First-principles data

With r2SCAN+rVV10, we obtain for C<sub>15</sub>H<sub>15</sub>NO<sub>3</sub>S (#2) a volume per atom of 9 A^3/atom. With r2SCAN, we obtain for Hf4AlGeC2 (P-6m2) a real relative permittivity (n² − k²) at 633 nm of -2.8 and an optical dielectric constant (imaginary part, 633 nm) of 16. With r2SCAN with spin–orbit coupling, we obtain for CaAgScTe3 (C2/m) a VB spin splitting of 0.00 meV, a valence-band linear Rashba/Dresselhaus spin-splitting coefficient of 0.00 eV Å, a magnitude of the conduction-band spin splitting of 0.00 meV and a spin-splitting coefficient α for conduction electrons of 0.00 eV Å. With r2SCAN, we obtain for La2Al3Si (Pmm2) a volume per atom of 24 A^3/atom. Calculations on Cs<sub>2</sub>LiLa(BO<sub>3</sub>)<sub>2</sub> (#57) with r2SCAN shifted to the HSE06 gap yield an index of refraction along a at a wavelength of 589 nm of 1.74, a refractive index n along [010] at λ = 589 nm of 1.73 and an index of refraction along c at a wavelength of 589 nm of 1.72. Calculations on ZnIrNbO<sub>6</sub> (#102) with r2SCAN yield a conduction-band effective mass of 3.80 mₑ. With r2SCAN+rVV10, we obtain for Fr<sub>2</sub>TlCl<sub>3</sub> (#167) a Cl NQCC (absolute value) of 6.25 MHz and a highest nuclear quadrupole resonance frequency of chlorine of 3.18 MHz. With r2SCAN, we obtain for HfPd<sub>14</sub>Al (#123) a Hf 5d partial density of states at the Fermi level per eV per Hf atom of 0.28, a Pd 4d partial density of states at the Fermi level per eV per Pd atom of 0.81 and an Al 3p partial density of states at the Fermi level per eV per Al atom of 0.28.